## Ga5AlNP5 (Pm), neutral Li interstitial, 24-atom cell, from the pure elements
vdW-DF3-opt2 results
remark: doubtful: it includes the strain energy of another functional's geometry
ΔEf: 0.05 eV

## Pd3 W1(100) surface (I4/mmm), t_film = 5.8 Å
WC results
D(E) averaged from about 0.2 eV below to about 0.2 eV above EF: 1.135 states/eV per atom

## Ge1 Ir1 Mg1 Ru1(110) surface (F-43m), t_film = 4.3 Å
DFT-LDA results
remark: doubtful: it includes the strain energy of another functional's geometry
specific surface energy: 1.97 J m⁻²

## Ba3 O12 Ta4 (Im-3m), antimony at the tantalum position, 1 out of 8
r2SCAN meta-GGA results
cell parameter a: 8.183 angstrom
mean distance between the dopant and its 6 nearest neighbours: 2.205 angstrom
relative change in volume per atom: 3.469 %

## S4 Sn1 Ti1(001) surface (P21/c), t_film = 9.1 Å
r2SCAN meta-GGA results
electron affinity: 5.12 eV

## Hf1 Sb1 Y1 (P4/nmm)
LDA (VWN) results
theoretical bandgap energy: 0.00 eV

## Ca4 Ir1 O6 (R-3c), chromium at the iridium position, 1 out of 4
HSE06 hybrid DFT results
theoretical max. energy gap near EF: 1.887 eV
theoretical gap between the highest occupied and lowest unoccupied levels: 0.292 eV
net spin magnetisation per cell: 7 Bohr magnetons
maximum spin magnetic moment on a single atom: 2.809 Bohr magnetons

## Al1 In5 P4 Sb2 (Pmm2), neutral antisite indium on the phosphorus sublattice (site 1 of 3), calculated in a cell of 24 atoms
r2SCAN+D3(BJ) results
remark: doubtful
net spin magnetisation per cell: 0.224 Bohr magnetons
maximum spin magnetic moment on a single atom: 0.028 Bohr magnetons